Simulation summary

* SrZnSb3 [P4/nmm]: DFT-r2SCAN net magnetization 0.00 Bohr magnetons per atom